{"compound": "hydroxylated wurtzite ZnO(0001), with 5.6 bridging OH per nm²", "system": "surface Zn atom (bonded to 4 O; 1.3 Å below the adsorbate-free surface's top heavy atom; one of 3 alike) beside intact adsorbed SiHCl3, coverage 0.92 per nm²", "method": "r2SCAN ΔSCF on r2SCAN+rVV10 geometries", "remark": "its lab check passed, but had no case like this; the slab has an unscreened polarization field; the slab's own field lowers the top's lines by roughly 0.2 eV against the substrate's; at best metastable, as a reacted form is lower; a bond of the surface opens", "Zn 2p3/2 chemical shift referenced to the substrate's own Zn 2p3/2 line [eV]": 0.63, "Zn 2p3/2 XPS shift due to initial-state effects, measured from the substrate's own peak [eV]": 0.42}